Simulation summary

Tl3Sr2NpS6 (space group C2/m, no. 12) by r2SCAN+rVV10 shifted to the HSE06 gap → calculated absorption onset energy minus bandgap 0.22 eV, direct absorption onset at α = 10 μm⁻¹ 2.11 eV, direct optical absorption coefficient α at λ = 589 nm 9.4 per μm, theoretical maximum power conversion efficiency of a 0.5 μm thick solar cell from direct absorption 23.7 %
Ho3Al5O12 garnet by r2SCAN → mean atoms-in-molecules (AIM) basin volume for Ho 12.3 Å³, mean atoms-in-molecules (AIM) basin volume for Al 3.4 Å³, mean atoms-in-molecules (AIM) basin volume for O 13.3 Å³
Ba3Ga4Ge4 (space group C2/m) by r2SCAN → interband contribution to ε_2 at 3 eV 16, interband contribution to ε_2 at 5 eV 7.4
Nb7Rh (space group R-3m, no. 166) by r2SCAN → formation energy -0.16 eV per atom
Sr2Ag6Sn (space group P-3m1, no. 164) by r2SCAN → shear modulus 8.7 GPa, E-modulus 24.9 GPa, Poisson's ratio (μ) 0.43, theoretical density 7.52 g/cm^3, bulk modulus 56.2 GPa, universal elastic anisotropy index 5.1
Ba3CeRe2N8 (space group P-3m1) by r2SCAN → bulk modulus divided by modulus of rigidity 1.95, speed of longitudinal sound waves 4.60 km s⁻¹, shear wave velocity 2.54 km s⁻¹, average speed of sound 2.83 km s⁻¹, T_Debye 321 K, minimum phonon thermal conductivity 0.78 W/m·K
TiNbAl (space group P63/mmc, no. 194) by r2SCAN → absolute value of the nuclear quadrupole coupling constant of niobium 25.9 MHz, position of the highest-frequency peak in the niobium NQR spectrum 4.32 MHz, principal component of the electric field gradient at the aluminum site 0.79 ×10²¹ V/m², quadrupole asymmetry parameter for aluminum 0.00, absolute value of the nuclear quadrupole coupling constant of aluminum 2.80 MHz, position of the highest-frequency peak in the aluminum NQR spectrum 0.839 MHz
Ca2NiPt4Sb3 (space group P-4m2), 121Sb Mössbauer spectrum by r2SCAN → average isomer shift relative to InSb 2.07 mm/s
Hf2Ni2Bi (space group P4/mbm, no. 127) by r2SCAN → product of resistivity and electron mean free path along the least favourable axis 34.2 ×10⁻¹⁶ Ω m²
YRuZn (space group Imma) by r2SCAN → interband contribution to ε_2 at 0.5 eV 61, interband contribution to ε_2 at 0.75 eV 40, interband contribution to ε_2 at 1 eV 34, interband contribution to ε_2 at 1.25 eV 30, interband contribution to ε_2 at 1.5 eV 28, interband contribution to ε_2 at 2 eV 22
TaNb2W (space group F-43m, no. 216) by r2SCAN → shear modulus 51.3 GPa, E-modulus 143 GPa, Poisson's ratio (μ) 0.39, theoretical density 13.2 g/cm^3, bulk modulus 215 GPa, universal elastic anisotropy index 0.51
C26H38N2 (space group P-1, no. 2) by r2SCAN+rVV10 → nearest-neighbour C–H distance 1.08 angstrom, minimum C–C interatomic distance 1.39 angstrom, nearest-neighbour C–N distance 1.46 angstrom
CaGdO2 (space group R-3m, no. 166) by r2SCAN → nearest-neighbour Ca–O distance 2.40 angstrom, nearest-neighbour Gd–O distance 2.44 angstrom
VO2 (space group C2/c, no. 15) by r2SCAN+U shifted to the HSE06 gap → principal refractive index at 589 nm (41° from a) 2.43, refractive index n along [010] at λ = 589 nm 2.67, 589 nm refractive index for polarization 42° off the c-axis 2.72; vs experiment: VO2 (P21/c): refractive index = 2.76 (at 3400 nm)
Tl2VBr4Cl2 (space group C2/m, no. 12) by r2SCAN+U+rVV10 → mean atoms-in-molecules (AIM) basin volume for Tl 30.1 Å³, mean atoms-in-molecules (AIM) basin volume for V 9.0 Å³, mean atoms-in-molecules (AIM) basin volume for Br 31.5 Å³, mean atoms-in-molecules (AIM) basin volume for Cl 26.9 Å³
C6H15Cl3N3P3 (space group P-1) by r2SCAN+rVV10 → number of electrons in occupied 2p states per C atom 3.1, centre of gravity of the occupied C 2p states with respect to the top of the valence band -4.89 eV, number of electrons in occupied 1s states per H atom 0.7, centre of gravity of the occupied H 1s states with respect to the top of the valence band -5.17 eV, number of electrons in occupied 3p states per P atom 2.1, centre of gravity of the occupied P 3p states with respect to the top of the valence band -3.75 eV